Crystal	Case	Functional	Remark	Initial-state O 1s binding-energy shift (relative to its element's mean in the defect-free film) [eV]	Initial-state O 1s binding-energy shift (relative to the same atom without the defect) [eV]
a-InGaZnO4	O atom (bonded to 1 In and 2 Ga; 3.39 Å from the defect) at interstitial H (charge -1; as a hydroxyl; nearest metals Ga at 2.2 Å, Ga at 2.5 Å, Ga at 2.7 Å, Zn at 2.8 Å and In at 3.0 Å)	DFT (r2SCAN)	not checked against measurements; a learned potential made the glass; metals trap two of the electrons, and in HSE06 such forms are almost never as stable as charge +1; includes a lasting rearrangement of the glass; without the cell's charged background, about 0.2 eV higher per unit of positive charge; with the core hole its sign may differ	-0.76	-0.96